r²SCAN+rVV10 run on clean RuAl(110), surface Ru atom (bonded to 6 Al and 4 Ru, and to C and Ru of the adsorbate; 0.1 Å above the adsorbate-free surface's top heavy atom) beside reacted RuCp2 (split into C10H9Ru (on Al and Ru) and H (on Ru)), at a coverage of 1.00/nm² (remark: other products may be lower) finished: shortest bond length Ru-Al = 2.54 Å, longest bond length Ru-Al = 2.65 Å, shortest bond length Ru-Ru = 2.99 Å, longest bond length Ru-Ru = 3.06 Å, bond length Ru-C (to the adsorbate) = 2.38 Å, bond length Ru-Ru (to the adsorbate) = 3.03 Å